Task: estimate the r2SCAN+rVV10 result for a short-circuited thin-film capacitor of (001)-oriented P4mm BaTiO₃ contacted by the SrO planes of two SrRuO₃(001) electrodes (13 cation planes thick, ending in TiO2, cubic perovskite SrRuO3 strained to fit the film, abrupt single-domain model, planes counted from the interface that the polarization points away from) (remark: not checked against measurements).
Answer: layer-resolved density of states at E_F for cation layer 13 0.061 per eV per cation